With r²SCAN, we obtain for Ti₁₆N₂₁ [C2/m, #12] a total magnetic moment per atom of 0.0 Bohr magnetons per atom.
Calculations on Sr₄Te₃ [R3̄m, #166] with r²SCAN yield a total magnetic moment per atom of 0.0 Bohr magnetons per atom.
Calculations on ScGaO3 [C2/m] with r2SCAN+rVV10 yield a total magnetic moment per atom of 0.0 Bohr magnetons per atom.
Calculations on Rb2Si4O9 [P-1] with MS2 yield a total magnetic moment per atom of 0.0 Bohr magnetons per atom.
Calculations on Tb₃Ir₂Ge₃ [Cmcm, #63] with r²SCAN (remark: 4f moments left out) yield a total magnetic moment per atom of 0.0 Bohr magnetons per atom.
With PBE0, we obtain for SrLa₂UO₇ [Cmcm, #63] a total magnetic moment per atom of 0.0 Bohr magnetons per atom.
With r²SCAN, we obtain for Nb₂PSe₂ [R3m, #160] (remark: the magnetic order is undecided) a total magnetic moment per atom of 0.1 Bohr magnetons per atom.
With r²SCAN, we obtain for BiMo2O6 [C2/c] a total magnetic moment per atom of 0.0 Bohr magnetons per atom.
With r2SCAN+rVV10, we obtain for CsIn₂AsSe₂ [P4̄m2, #115] a total magnetic moment per atom of 0.0 Bohr magnetons per atom.
With HSE06, we obtain for LaAg₂GaSe₄ [I222, #23] a total magnetic moment per atom of 0.0 Bohr magnetons per atom.
Calculations on Gd2Ti2O5S2 [I4/mmm] with r²SCAN yield a total magnetic moment per atom of 0.0 Bohr magnetons per atom.
Calculations on LaYO₂(O₂) [Cm, #8] with r²SCAN yield a total magnetic moment per atom of 0.0 Bohr magnetons per atom.